First-principles data

1. SiI2ClF5 in P1: r²SCAN+D4 volume per atom 22.7 Å³/atom
2. SrCoFeO4 in No. 9: r²SCAN+U ρ 4.32 g cm⁻³, energy above the convex hull of competing phases 80 meV atom⁻¹